DFT results

Cs2PdBiSb (space group C2/m), 2 + 2 superlattice | DFT-HSE06 | theoretical bandgap energy 1.18 eV
Mo3W3Si2 (space group R-3), 2 + 2 superlattice | DFT-r2SCAN | mean atomic volume 14.7 A^3/atom
As4CrMo (space group P-6m2, no. 187), SL with (m, n) = (1, 1) | PBEsol+DMFT | maximum long-time d-shell magnetic moment in the paramagnetic phase 0.266 μ_B | largest instantaneous d-shell magnetic moment 2.060 μ_B | quasiparticle mass enhancement 1/Z 1.176
Al2CLu6O (space group P4/mmm, no. 123), SL with (m, n) = (2, 2) | SevenNet-l3i5 (machine-learned potential) | mean atomic volume 20.5 A^3/atom
AuInPd3 (space group C2/c, no. 15) | r2SCAN+SOC | N(E) within ~0.4 eV of E_F 0.385 states/eV per atom
FeTa2W (space group P4/mmm, no. 123) | DFT-PBEsol | mean atomic volume 15.3 A^3/atom
Sc2Zr3Ti3P4 (space group Pmn21), 2 + 2 superlattice | OFR2 | N(E) within ~0.4 eV of E_F 0.706 states/eV per atom
BaBiN3 (space group Pm-3m) | MN15-L | N(E) within ~0.4 eV of E_F 0.978 states/eV per atom
Cu3Li (space group Pm-3m, no. 221) | DFT-PBEsol | theoretical bandgap energy 0.00 eV
GeSeS (space group P21/c), 2 + 2 superlattice | HSE12s | theoretical bandgap energy 2.76 eV
YSeF (space group C2/m) | DFT-HSE06 | formation energy from the elements -3.08 eV per atom
CoFeMgNb (space group P4/mmm, no. 123), SL with (m, n) = (2, 2) | DFT (LDA) | mean atomic volume 12.8 A^3/atom